First-principles data

When the Al-Ti pair (Al on Ru's site and Ti on Ru's site) in Ru (space group P63/mmc) (96-site supercell, 2.77 Å apart, on lattice sites 2.65 Å apart, sharing 4 host neighbours) is calculated with DFT-r2SCAN, the nearest Ti–Ru separation is 2.62 Å and the displacement of Ti from the ideal lattice site is 0.06 Å.